{"compound": "amorphous HfO2 with 6.7 OH/nm²", "system": "HfI4 adsorbed on a full inhibitor layer of trimethoxy(propyl)silane (bound by Si(nPr)(OMe)3 + H* → SiC5H13O2* + CH4O; 2.5 per nm²), less one molecule per cell,, 1.19 nm² cell", "method": "transition-state theory on HSE06-D3(BJ)//r2SCAN+rVV10", "remark": "not checked against measurements; one patch of a glass that a learned potential made; with estimated vibrations", "k_B T² d ln k_des/dT for molecular desorption at 250 °C [eV]": 1.88, "log10 of the rate constant for non-dissociative desorption in s⁻¹ at 150 °C": -3.6, "log10 of the rate constant for non-dissociative desorption in s⁻¹ at 250 °C": 0.7, "log10 of the rate constant for non-dissociative desorption in s⁻¹ at 350 °C": 3.6}
{"compound": "net reaction Mo(CO)6(gas) + 3 H2O2(gas) → Mo(solid) + 3 CO2(gas) + 3 CO(gas) + 3 H2O(gas)", "method": "optB88-vdW//rev-vdW-DF2", "remark": "this method missed its lab check, putting depositions too far uphill", "electronic energy of reaction [eV]": -7.40, "Gibbs free energy of reaction at 200 °C and 1 bar partial pressure of each gas [eV]": -10.70, "Gibbs free energy of reaction at 300 °C and 1 bar partial pressure of each gas [eV]": -11.35, "Gibbs free energy of reaction at 400 °C and 1 bar partial pressure of each gas [eV]": -11.98}
{"compound": "N on O's site in amorphous In-Zn oxide (In:Zn = 1:1)", "system": "at an O site originally bonded to Zn at 1.92 Å, Zn at 1.96 Å, Zn at 2.04 Å, In at 2.21 Å, Fermi level at the conduction band minimum, against ½N2 and ½O2", "method": "HISS", "remark": "a learned potential made the glass; not checked against measurements, and a related check on crystals missed; one site in one model", "energy required to form the defect in charge state -1 [eV]": 4.15}
{"compound": "gaseous SnCl4(OH2)", "system": "name: aquatetrachlorotin", "method": "B2GP-PLYP-D3(BJ)//ωB97X-D3(BJ)", "remark": "not checked against measurements", "IP_vert [eV]": 11.37, "IP_ad [eV]": 10.28, "electron affinity at the fixed neutral geometry [eV]": 1.19, "adiabatic electron affinity (anion is a weakly bound complex of fragments) [eV]": 2.54, "VDE of the anionic complex of weakly interacting fragments [eV]": 4.05}
{"compound": "elementary step CH3CHCH2* → CH3CHCH* + H* on the Ru/Si-terminated (110) surface of RuSi in the CsCl structure type", "method": "rev-vdW-DF2", "r(C···H) of the scissile bond in the transition structure [angstrom]": 1.70, "abs(ν_imag) at the TS, rigid slab [cm⁻¹]": 629, "net QTAIM charge on the adsorbate in the transition state [e]": -0.32, "ΔZPE‡ (forward) [eV]": -0.16}
{"compound": "F⁻-mediated splitting of WO2(OH)-OWO2OH (WO3 model cluster) at its W–O bond under aqueous conditions", "system": "3 further explicit waters, etchant at 1 mol/L, a path on which the metal first binds the new group", "method": "r2SCAN-D4/SMD//B3LYP-D4", "remark": "this method missed its lab check; the change with temperature is unreliable; the metal has fewer neighbors than in many solids, so may react far more easily than its film; the metal may hold too few waters; ωB97M-V's barriers on metals are below measured ones; forms with a further bridge, which can be much lower, were left out", "log10 k (Eyring, per bond, k in s⁻¹, 80 °C, 1 M etchant)": 7.3}
{"compound": "amorphous SiBCN containing 8 atomic percent hydrogen (modeled as Si28B24N54C8H10)", "system": "reaction Si-N + H2O → Si-OH + H-N of one molecule with one Si-N bond, at one 1.71 Å bond picked as typical, with the attacked Si bonded to 3 N and 1 C, and the leaving N to 1 H and 2 Si at angles of 114° and 128° to the bond", "method": "r2SCAN+rVV10", "remark": "this method missed its lab check on reaction energies; the glass is a bond-switching model; this glass's gap and easiest reactions may be those of defects; the attacked bond doesn't fully break", "overall reaction energy from the free gas molecule and guest-free glass to the product (negative if downhill) [eV]": 1.09}
{"compound": "H atom elimination from GeH2(NH2) upon gas-phase electron capture to leave the GeH(NH2)⁻ anion", "method": "r2SCAN-D4//ωB97X-D3(BJ)", "remark": "not checked against measurements", "E_th (thermochemical, 0 K) [eV]": 1.54}
{"compound": "interstitial O in a stack of amorphous HfO2 between Pt(111) electrodes", "system": "9.3 Å from the electrode's outer plane at interface 2, in the amorphous HfO2, 9.9×10¹³ per cm²", "method": "DFT-HSE06", "remark": "one site in one model; the defect moves or rebonds away from this site; includes another atom's leaving its site; includes a wider rearrangement of the stack; run without spin; only one void was searched; not checked against measurements", "ΔE_f at the gate-electrode Fermi level, O2 molecules as reference [eV]": -0.49}
{"compound": "N occupying one O site near the interface between (001)-oriented bixbyite In2O3 and an amorphous Al2O3 overlayer", "system": "7.2 Å into the bixbyite In2O3 from interface 1", "method": "DFT-r2SCAN", "remark": "one site in one model; a metastable level in HSE06; the same calculation in HSE06 missed its lab check", "+2/+1 thermodynamic transition level with respect to the VBM of bixbyite In2O3 [eV]": 0.93, "+1/0 thermodynamic transition level with respect to the VBM of bixbyite In2O3 [eV]": 0.52}
{"compound": "the reaction cyclo[C(CHCH2)CHCHCHCH]* → cyclo[C(CCH2)CHCHCHCH]* + H* on Al/Ir-terminated IrAl(110)", "method": "rev-vdW-DF2", "r(C···H) of the scissile bond in the transition structure [angstrom]": 1.63, "abs(ν_imag) at the TS, rigid slab [cm⁻¹]": 864, "net QTAIM charge on the adsorbate in the transition state [e]": -0.88, "ΔZPE‡ (forward) [eV]": -0.17}
{"compound": "reaction AlCpI* → AlI* + (Cp)* on Al-terminated γ-TiAl(110)", "method": "harmonic transition-state theory on rev-vdW-DF2", "remark": "this method missed its lab check on barriers", "log10 k_fwd (s⁻¹) at 200 °C": 8.5, "log10 k_fwd (s⁻¹) at 300 °C": 9.2, "log10 k_fwd (s⁻¹) at 400 °C": 9.7, "log10 of the reverse rate constant in s⁻¹ at 300 °C, per site at unit coverages": 10.7}
{"compound": "porous organosilicate glass (SiCOH) with a CH3:Si ratio of 2:3 (Si27C18O45H54 model)", "system": "reaction Si-CH3 + NH3 → Si-NH2 + CH4 of one molecule with one Si-CH3 bond, at the bond with the lowest transition state found", "method": "PBE0-D3(BJ) on r2SCAN+rVV10 geometries", "remark": "barely checked against measurements; the glass is a bond-switching model; probably about 0.2 eV too low, to judge by coupled cluster on molecules", "barrier height from the molecule's lowest-energy configuration adjacent to the bond [eV]": 2.37}
{"compound": "rhombohedral BaO3Ti", "system": "In replacing Ba", "method": "DD-RSH-CAM", "remark": "this method missed its lab check", "most positive stable charge state [e]": 1, "lowest value of q among the stable charge states [e]": -1}
{"compound": "non-crystalline SrTiO3", "system": "reaction Ti-O + H2O → Ti-OH + H-O of one molecule with one Ti-O bond, at one 1.96 Å bond picked for a low product, with the attacked Ti bonded to 5 O, and the leaving O to 2 Ti and 1 Sr at angles of 103° and 121° to the bond", "method": "r2SCAN+rVV10", "remark": "barely checked against measurements; a learned potential made the glass; other bonds change too; probably about 0.2 eV too low, to judge by coupled cluster on molecules; the search is unsure in glasses with a metal; the attacked bond doesn't fully break", "ΔE‡ (relative to the separated gas molecule and glass) [eV]": 0.42, "barrier height from the molecule's lowest-energy configuration adjacent to the bond [eV]": 0.46}
{"compound": "wurtzite GaN", "space_group": "P6_3mc", "system": "Zr replacing Ga", "method": "r2SCAN with HSE06 band edges + a hydrogenic model with r2SCAN's band mass", "remark": "less sure for a partly filled d or f shell; the host's gap may be too narrow; this method missed its lab check", "(0/+) defect level above the top of the valence band [eV]": 3.19, "(0/+) defect level below the bottom of the conduction band [eV]": 0.03}